First-principles data

Crystal	Symmetry	System	Method	Remark	Result
BaSrCa2Sb2O	Imm2	-	DFT-r2SCAN	-	CBM effective mass 0.23 m₀
h-GaTe	-	substitutional cobalt impurity at the tellurium site, 1 in 16	rVV10	-	substitution energy 3.24 eV
Sn3S5Se	-	Bi substituting for S (site 2 of 2) in a sheet, 1 in 20	DFT-PBEsol	-	total spin moment per cell 1 μB; largest local spin magnetic moment μ_spin 0.226 μB
m-VLaO4	-	substitutional lutetium impurity at the vanadium site, 1 in 4	OFR2	-	total spin moment per cell 2 μB; largest local spin magnetic moment μ_spin 0.794 μB
PtSTe(010)	P2_1/m, No. 11	13.6 Å film	DFT-HSE06	-	theoretical VBM–CBM gap 0.00 eV
orthorhombic MgSiN2	Pna2_1, No. 33	substitutional manganese impurity at the silicon site, 1 in 8	DFT-HSE06	-	substitution energy 4.47 eV
Al2InAsSb2(010)	Imm2, No. 44	19.4 Å film	DFT-PBEsol	-	E_vac − E_VBM 4.88 eV
Zr4Hf2Si3	Amm2, No. 38	-	rev-vdW-DF2	-	cell volume per atom 19.4 Å^3/atom
half-Heusler PtTiGe	-	substitutional rhenium impurity at the germanium site, 1 in 8	PET-OMat-S (machine-learned potential)	-	substitution energy 4.09 eV
YbCr2Si2	I4/mmm	(100) surface, 5.6 Å film	mBEEF	doubtful; 4f moments left out	density of electronic states g(E) within roughly 0.2 eV on either side of the Fermi level 0.587 states/eV per atom; spin polarisation near the Fermi level -12.95 %; largest local spin magnetic moment μ_spin 3.253 μB
Zn2Ni6Pt(100)	C2/m, No. 12	3.8 Å film	DFT-r2SCAN	-	γ_surf 1.93 J/m^2
Ag8Sb	I4/mmm	(100) surface, 17.4 Å film	SG4	-	workfunction 4.00 eV
SnSiGe2	P1	-	DFT-HSE06	-	theoretical maximum bandgap in the neighbourhood of the Fermi energy 0.667 eV; theoretical gap between the highest occupied and lowest unoccupied levels 0.667 eV
ordered Ge0.75Si0.25	Pmm2, No. 25	substitutional indium impurity at the germanium site (next to 4 Ge), 1 in 24	MS0	doubtful: it includes the strain energy of another functional's geometry	substitution energy 0.95 eV
ordered In0.5Ga0.5Se	P-6m2, No. 187	substitutional sulfur impurity at the selenium site (site 2 of 4), 1 in 24	r²SCAN+D4	-	substitution energy -0.15 eV
TiWO5	Cm	(010) surface, 5.7 Å film	HISS	-	theoretical minimum direct band gap 4.407 eV
Zn3Pt	Pm-3m, No. 221	neutral platinum vacancy, 32-atom cell, Zn-rich	vdW-DF2	-	formation enthalpy -0.14 eV
KLiS	-	(100) film, about 13 Å thick, with Cs for the outermost K	HISS+SOC	-	CBM depth below vacuum 0.83 eV
Ag2TeSO6	Cm	-	r²SCAN+D3(BJ)	-	mean bond length at the S site for 3-fold coordination 1.523 Å; mean bond length at the Te site for 3-fold coordination 1.876 Å
Sn4ZrS2Se8	P3m1, No. 156	neutral tin vacancy (site 3 of 4), 45-atom cell, from the pure elements	MACE-MPA-0+D3(BJ) (machine-learned potential)	-	formation enthalpy 4.10 eV
CrW(110)	Pm-3m, No. 221	8.5 Å film	DFT (LDA)	doubtful: it includes the strain energy of another functional's geometry	γ_surf 3.65 J/m^2
RuWB4(11-20)	P-6m2, No. 187	5.8 Å film	PET-MAD-S 1.6 (machine-learned potential)	-	γ_surf 3.50 J/m^2
GeGaSbSe	-	substitutional indium impurity at the germanium site in a sheet, 1 in 9	DFT-PBEsol	doubtful	workfunction 4.78 eV
Ti4Bi2NaKO12	Amm2, No. 38	substitutional germanium impurity at the bismuth site (site 2 of 2), 1 in 4	vdW-DF-cx	-	theoretical gap between the highest occupied and lowest unoccupied levels 0.543 eV